Q: What does r²SCAN give for Ti6N5 [C2/m, #12]?
A: The plasma energy ħω_p is 3.37 eV, the root-mean-square Fermi velocity is 3.12 ×10⁵ m/s, the ρ0λ product is 14.8 ×10⁻¹⁶ Ω m², the minimum unscreened plasma frequency is 3.12 eV, the maximum Drude plasma frequency is 3.50 eV and the ρ × λ (best axis) is 13.8 ×10⁻¹⁶ Ω m².

Task: estimate the r²SCAN result for Fr3ZnF6 [Fm-3m, #225].
Answer: plasma energy ħω_p 1.52 eV, root-mean-square Fermi velocity 2.34 ×10⁵ m/s, ρ0λ product 50.7 ×10⁻¹⁶ Ω m² and current spin polarization -100 %

Task: estimate the r²SCAN result for Pd7SnSe2 [I4/mmm].
Answer: plasma energy ħω_p 3.74 eV, root-mean-square Fermi velocity 3.94 ×10⁵ m/s, ρ0λ product 15.2 ×10⁻¹⁶ Ω m², minimum unscreened plasma frequency 3.43 eV, maximum Drude plasma frequency 3.89 eV and ρ × λ (best axis) 13.0 ×10⁻¹⁶ Ω m²

Q: What does r²SCAN give for Ti5Te [Cmmm, #65]?
A: The plasma energy ħω_p is 2.09 eV, the root-mean-square Fermi velocity is 2.03 ×10⁵ m/s, the ρ0λ product is 24.3 ×10⁻¹⁶ Ω m², the minimum unscreened plasma frequency is 1.58 eV, the maximum Drude plasma frequency is 2.49 eV and the ρ × λ (best axis) is 18.2 ×10⁻¹⁶ Ω m².

Q: What does r²SCAN give for Y2FeCo3Si4 [P-4m2]?
A: The plasma energy ħω_p is 3.66 eV, the root-mean-square Fermi velocity is 4.19 ×10⁵ m/s, the ρ0λ product is 16.1 ×10⁻¹⁶ Ω m², the minimum unscreened plasma frequency is 3.33 eV, the maximum Drude plasma frequency is 4.24 eV and the ρ × λ (best axis) is 13.1 ×10⁻¹⁶ Ω m².

Task: estimate the r²SCAN result for NiAgIn [Cmcm, #63].
Answer: plasma energy ħω_p 6.22 eV, root-mean-square Fermi velocity 7.17 ×10⁵ m/s, ρ0λ product 9.50 ×10⁻¹⁶ Ω m², minimum unscreened plasma frequency 5.59 eV, maximum Drude plasma frequency 6.77 eV and ρ × λ (best axis) 8.51 ×10⁻¹⁶ Ω m²

Task: estimate the r²SCAN+rVV10 result for Mg2InBi [P4/mmm, #123].
Answer: plasma energy ħω_p 7.54 eV, root-mean-square Fermi velocity 13.4 ×10⁵ m/s, ρ0λ product 12.0 ×10⁻¹⁶ Ω m², minimum unscreened plasma frequency 7.39 eV, maximum Drude plasma frequency 7.61 eV and ρ × λ (best axis) 12.0 ×10⁻¹⁶ Ω m²

Q: What does r²SCAN+rVV10 give for Y4GeSb2Te [P2/m, #10]?
A: The plasma energy ħω_p is 1.99 eV, the root-mean-square Fermi velocity is 5.43 ×10⁵ m/s, the ρ0λ product is 71.3 ×10⁻¹⁶ Ω m², the minimum unscreened plasma frequency is 1.84 eV, the maximum Drude plasma frequency is 2.26 eV and the ρ × λ (best axis) is 62.9 ×10⁻¹⁶ Ω m².

Q: What does r²SCAN give for FeRh2 [P-3m1, #164]?
A: The plasma energy ħω_p is 5.61 eV, the root-mean-square Fermi velocity is 3.81 ×10⁵ m/s, the ρ0λ product is 6.82 ×10⁻¹⁶ Ω m², the minimum unscreened plasma frequency is 2.81 eV, the maximum Drude plasma frequency is 6.58 eV and the ρ × λ (best axis) is 5.23 ×10⁻¹⁶ Ω m².

Task: estimate the r²SCAN result for BaAuSn [Imm2, #44].
Answer: plasma energy ħω_p 2.21 eV, root-mean-square Fermi velocity 4.47 ×10⁵ m/s, ρ0λ product 52.9 ×10⁻¹⁶ Ω m², minimum unscreened plasma frequency 1.82 eV, maximum Drude plasma frequency 2.63 eV and ρ × λ (best axis) 39.7 ×10⁻¹⁶ Ω m²

Q: What does r²SCAN+rVV10 give for Tl2ThPuSe4 [P2/m, #10]?
A: The plasma energy ħω_p is 0.56 eV, the root-mean-square Fermi velocity is 1.30 ×10⁵ m/s, the ρ0λ product is 252 ×10⁻¹⁶ Ω m², the minimum unscreened plasma frequency is 0.04 eV, the maximum Drude plasma frequency is 0.81 eV and the ρ × λ (best axis) is 121 ×10⁻¹⁶ Ω m².

Task: estimate the r²SCAN result for Y3NiIn3Ge2 [P-62m, #189].
Answer: plasma energy ħω_p 2.86 eV, root-mean-square Fermi velocity 3.75 ×10⁵ m/s and ρ0λ product 25.3 ×10⁻¹⁶ Ω m²

Task: estimate the r²SCAN result for Au4SnP10 [R3m, #160].
Answer: plasma energy ħω_p 0.98 eV, root-mean-square Fermi velocity 5.31 ×10⁵ m/s, ρ0λ product 279 ×10⁻¹⁶ Ω m², minimum unscreened plasma frequency 0.93 eV, maximum Drude plasma frequency 1.00 eV and ρ × λ (best axis) 257 ×10⁻¹⁶ Ω m²

Q: What does r²SCAN give for Ba2Au4AlSi3 [P-4m2]?
A: The plasma energy ħω_p is 4.83 eV, the root-mean-square Fermi velocity is 7.00 ×10⁵ m/s, the ρ0λ product is 15.1 ×10⁻¹⁶ Ω m², the minimum unscreened plasma frequency is 4.17 eV, the maximum Drude plasma frequency is 5.13 eV and the ρ × λ (best axis) is 13.1 ×10⁻¹⁶ Ω m².

Q: What does r²SCAN give for Ca2IrO4 [P-62m, #189]?
A: The plasma energy ħω_p is 0.67 eV, the root-mean-square Fermi velocity is 1.19 ×10⁵ m/s, the ρ0λ product is 143 ×10⁻¹⁶ Ω m², the minimum unscreened plasma frequency is 0.28 eV, the maximum Drude plasma frequency is 1.10 eV and the ρ × λ (best axis) is 56.0 ×10⁻¹⁶ Ω m².

Task: estimate the r²SCAN result for RhCuSn4 [I4/mcm, #140].
Answer: plasma energy ħω_p 2.87 eV, root-mean-square Fermi velocity 5.04 ×10⁵ m/s, ρ0λ product 32.7 ×10⁻¹⁶ Ω m², minimum unscreened plasma frequency 2.60 eV, maximum Drude plasma frequency 3.34 eV and ρ × λ (best axis) 25.2 ×10⁻¹⁶ Ω m²